isotropic Eliashberg theory in r2SCAN run on LaPtIn (No. 189) finished: superconducting temperature by isotropic Eliashberg theory = 1.5 K